Computed values

r²SCAN+rVV10 gives antipolar orthorhombic (Pbca) Hf0.5Zr0.5O2 with Sc on 9.38% of the cation sites and V on 9.38% of the cation sites (stress-free, one quasi-random Hf13Zr13Sc3V3O64 cell) an average effective coordination number of V of 5.1, a d_mean(V), bond length of 1.896 Å, an average effective coordination number of O of 3.3 and a d_mean(O), bond length of 2.099 Å.